Computed values

Crystal, Space group, Theory, Remark, B_0 [GPa]
lutetium orthotantalate (LuTaO4), Cmcm, DFT (PBEsol), -, 68
CsMg3ZnPAs2, Pmm2, DFT (PBEsol), doubtful: the cell is unstable against strain in DFT, 32
MgCdZn2Te4, I-42m, DFT (PBEsol), -, 44
Ta3Si4, I4/mmm, PET-OMat-S (machine-learned potential), -, 174
TaTiSi2C4, P3m1, DFT (PBEsol), -, 200
MgZn2SeTe2, P3m1, DFT (PBEsol), -, 47
FeB-type HfSi, Pnma, DFT (PBEsol), -, 162
Ta3MoC4, Pmmm, HSE06 hybrid DFT, -, 354
BNbO4, F-43m, DFT (PBEsol), -, 133
Zn3S2Te, P3m1, Stillinger-Weber (force field), -, 106
MgPd2Cu, P4/mmm, DFT (PBEsol), -, 142
ZrAg2Au, I4/mmm, MACE-MPA-0 (machine-learned potential), -, 114
Ti4S5O, C2, DFT (PBEsol), -, 88
ScRhZn2, I4/mmm, PET-OMat-S (machine-learned potential), -, 114
CsKSe, F-43m, DFT (PBEsol), -, 15
SrPdAu4, P-6m2, PET-OMat-S (machine-learned potential), -, 95
MoNb5N6, P-6m2, MACE-MPA-0 (machine-learned potential), -, 328
Zn2CdAl2Se6, P1, SevenNet-0 (machine-learned potential), -, 33
Li2CdGeSe2Te2, Fmm2, MACE-MPA-0 (machine-learned potential), -, 26
Ag10PtAu, Fmmm, DFT (PBEsol), -, 135
YCuIn5, P4/mmm, DFT (PBEsol), -, 66
LiCdPTe4, I-4, optB88-vdW, -, 21
FeIr2Rh, I-4m2, PET-OMat-S (machine-learned potential), -, 210
RbLiZnF6, P312, vdW-DF-C09, -, 28